Calculated properties

| crystal | symmetry | system | theory | remark | Fermi contact contribution to the ⁵¹V hyperfine coupling [MHz] | ⁵¹V anisotropic hyperfine coupling constant b (A_∥ = A_iso + 2b) [MHz] |
|---|---|---|---|---|---|---|
| diamond cubic Si | Fd-3m | Au on Si's site next to interstitial vanadium (V, which isn't a vacancy), charge +2, spin 1, about C2v symmetry, nucleus: V with 9 Si at 2.45 to 2.77 Å and 1 Au at 2.75 Å, part of the defect and with the most spin | hybrid DFT (HSE06) | transition-metal guests' couplings missed their lab check; the orbital term is left out, and may be large | -86.0 | 9.97 |